Computed values

## ScAlN2 in No. 26, mercury atom occupying an aluminum lattice site, 1 in 8
HSE06 hybrid DFT results
remark: doubtful: it includes the strain energy of another functional's geometry
ΔE_sub: 6.63 eV

## YAl in No. 221, tantalum atom occupying an yttrium lattice site, 1 in 16
DFT (PBEsol) results
ΔE_sub: 2.07 eV

## Na2TlInS4 in No. 10, selenium atom occupying a sulfur lattice site (next to 2 In, 3 Na and 1 Tl), 1 in 16
PET-MAD-S 1.6 (machine-learned potential) results
ΔE_sub: 0.22 eV

## rutile GeO2 in P42/mnm, Se substituting for Ge, 1 in 16
HSE06 hybrid DFT results
remark: doubtful: it includes the strain energy of another functional's geometry
ΔE_sub: 5.53 eV

## ZrOsAs in P31m, Al substituting for As (next to 6 Os and 3 Zr), 1 in 9
rSCAN results
remark: doubtful: it includes the strain energy of another functional's geometry
ΔE_sub: -0.92 eV

## TiMo3S5Se3 in No. 156, phosphorus atom occupying a selenium lattice site (site 3 of 3), 1 in 9
rev-vdW-DF2 results
ΔE_sub: 1.21 eV

## CaTl2O4 in No. 63, indium atom occupying a thallium lattice site, 1 in 12
DFT-LDA results
remark: doubtful: it includes the strain energy of another functional's geometry
ΔE_sub: -2.38 eV

## ScIn2AlN4 in Amm2, Hf substituting for Sc, 1 in 4
PET-MAD-S 1.6 (machine-learned potential) results
ΔE_sub: -0.55 eV

## cooperite (platinum monosulfide), sodium atom occupying a platinum lattice site, 1 in 16
r2SCAN meta-GGA results
ΔE_sub: 0.13 eV

## Ta3Sn in Pm-3n, Ni substituting for Ta, 1 in 24
r2SCAN+rVV10 results
ΔE_sub: 0.34 eV

## Ag2In2SSe3 in C2, Sb substituting for S, 1 in 4
optPBE-vdW results
remark: doubtful: it includes the strain energy of another functional's geometry
ΔE_sub: 1.69 eV

## MoAl5 in No. 167, silicon atom occupying an aluminum lattice site (next to 9 Al and 3 Mo), 1 in 40
GAM results
ΔE_sub: -0.17 eV

## D024 TiPd3 in No. 194, gold atom occupying a titanium lattice site (site 2 of 2), 1 in 12
WC results
remark: doubtful: it includes the strain energy of another functional's geometry
ΔE_sub: 1.79 eV

## V6WMo in No. 38, manganese atom occupying a molybdenum lattice site, 1 in 4
r2SCAN meta-GGA results
ΔE_sub: 0.19 eV

## Li2ThAs2 in No. 164, tellurium atom occupying an arsenic lattice site, 1 in 18
DFT (PBEsol) results
remark: doubtful
ΔE_sub: 0.00 eV

## Sc2Ir6B in No. 225, niobium atom occupying a scandium lattice site, 1 in 8
r2SCAN meta-GGA results
ΔE_sub: 0.27 eV

## Pt2PdGe in No. 69, silver atom occupying a platinum lattice site (13-fold site), 1 in 16
r2SCAN+rVV10 results
remark: doubtful: it includes the strain energy of another functional's geometry
ΔE_sub: 0.63 eV

## chalcopyrite cadmium silicon arsenide in No. 122, scandium atom occupying a cadmium lattice site, 1 in 8
vdW-DF2 results
remark: doubtful
ΔE_sub: -0.83 eV

## Ba2MgRuO6 in Fm-3m, Sn substituting for Mg, 1 in 4
r2SCAN+rVV10 results
remark: not the ground state
ΔE_sub: 0.63 eV

## Ga7Te10 in No. 155, copper atom occupying a tellurium lattice site (site 1 of 5), 1 in 20
DFT (PBEsol) results
ΔE_sub: 2.35 eV

## Sn2GeSi2 in No. 12, gallium atom occupying a germanium lattice site, 1 in 6
SOGGA11 results
remark: doubtful: it includes the strain energy of another functional's geometry
ΔE_sub: 0.09 eV

## CsNaTiO3 in No. 63, bromine atom occupying an oxygen lattice site (6-fold site), 1 in 24
r2SCAN+rVV10 results
remark: doubtful: it relaxed to a cell whose proportions differ from the given one's by over 8%
ΔE_sub: 3.96 eV

## SrPdIn4 in No. 11, nickel atom occupying a palladium lattice site, 1 in 4
optB88-vdW results
remark: doubtful: it includes the strain energy of another functional's geometry
ΔE_sub: 0.91 eV

## Mg3RuZn8 in P3m1, Cu substituting for Mg (next to 1 Mg, 3 Ru and 12 Zn), 1 in 9
DFT (PBEsol) results
ΔE_sub: 1.01 eV